Computed values

| Compound | Space group | System | Method | Tensile surface stress averaged over directions [N/m] |
|---|---|---|---|---|
| Sc3Ru3GeP2 | P-62m | (10-10) surface, ending in Sc over P | r²SCAN | 1.8 |
| lanthanum cobalt phosphide LaCo$_5$P$_3$ | #63 | (130) slab, P (out of Co$_2$P) termination above half a plane of La, 2 Co, 2 Co (out of Co$_2$P) and 2 P | r²SCAN | 0.6 |
| ordered MgSe$_{0.5}$S$_{0.5}$(10-17) surface | #166 | half a plane of Se termination above Mg | r²SCAN | 0.9 |
| Mg-Ga compound Mg$_2$Ga$_5$ | #139 | (101) slab, Ga termination above 2 Ga | r²SCAN | 0.8 |